Simulation summary

a collision-limit estimate on ωB97M(2)//PBE0-D3(BJ) with Lindemann falloff predicts that the gas-phase reaction Al(N(CH3)2)2(MeCp) → Al(N(CH3)2)(MeCp) + N(CH3)2 (remark: not checked against measurements) has an upper bound on the rate constant as log10(k/s⁻¹), 300 °C, 100 Pa N2 of -12.3.

r2SCAN+rVV10 with HSE06 band edges gives Sb on In's site in In3AlAs4 (space group P-43m) (an ordered alloy, with the pure elements as reservoirs) (remark: not checked against measurements) a formation energy with the Fermi level at midgap of 1.68 eV and a favored charge state for the Fermi level at the gap center of 2 e.